Simulation summary

[r2SCAN] triclinic Li3TaNb2Co3Al3 in P1: configurational energy relative to the ordered Imm2 structure containing 100% unlike pairs = 168.0 meV/atom